Simulation summary

With DFT (PBEsol), we obtain for Mg$_4$ZrTiO$_8$ (P$\bar{1}$) (remark: doubtful) an electron effective mass m* of 3.06 m_0. With r2SCAN+rVV10, we obtain for Ga4AlP2As3 (Imm2) (+2.4% biaxial strain in the (010) plane) (remark: doubtful) an electron effective mass m* of 0.09 m_0. With SCAN, we obtain for AgCuAl$_2$S$_4$ (I$\bar{4}$2m) (+0.5% isotropic strain within the (001) plane) an electron effective mass m* of 0.24 m_0. With DFT (PBEsol), we obtain for Cu3AuS2 (R32) (+4.5% uniaxial strain along [0001]) an electron effective mass m* of 0.60 m_0. With rev-vdW-DF2, we obtain for AuCl$_3$ (P2$_1$/c) (biaxially strained by +1% in the (001) plane, cell otherwise fixed) an electron effective mass m* of 1.86 m_0. Calculations on ordered In$_{0.6}$Al$_{0.4}$P (R3m) with DFT (PBEsol) (remark: doubtful) yield an electron effective mass m* of 0.11 m_0. With r2SCAN+rVV10, we obtain for cinnabar-type HgSe (sheared by +3.6% between the [11$\bar{2}$0] and [1$\bar{1}$00] axes) an electron effective mass m* of 0.62 m_0. As measured, unstrained HgSe (F-43m) has an electron mass of 0.03 m_e (density-of-states). Calculations on C6H14N4O4Te2 (P-1) with HSE06+D3(BJ) (remark: doubtful) yield an electron effective mass m* of 3.19 m_0. With r2SCAN+rVV10, we obtain for XeF$_2$ (I4/mmm) an electron effective mass m* of 1.53 m_0. With optB86b-vdW, we obtain for Rb$_3$TaS$_4$ (I$\bar{4}$3m) an electron effective mass m* of 0.90 m_0. With MS1, we obtain for LuSiO (R$\bar{3}$m) an electron effective mass m* of 0.89 m_0. With r2SCAN meta-GGA, we obtain for CsK$_2$TlCl$_4$ (P2/m) (+0.5% isotropic strain within the (010) plane) an electron effective mass m* of 0.72 m_0. Calculations on HfAl$_2$F$_8$ (C2/m) with DFT-LDA (remark: doubtful) yield an electron effective mass m* of 8.42 m_0. Calculations on CsHg$_2$AlTe$_4$ (I222) with DFT (PBEsol) yield an electron effective mass m* of 0.22 m_0. Calculations on H$_6$VO$_3$F$_3$ (R3m) (at 1.5 gigapascals) with v2-sregTM (remark: doubtful) yield an electron effective mass m* of 8.31 m_0. Calculations on Pb₂HFBr₂ (P-4m2, tetragonal) with DFT (PBEsol) (remark: doubtful: it relaxed to a cell whose proportions differ from the given one's by over 8%) yield an electron effective mass m* of 0.33 m_0.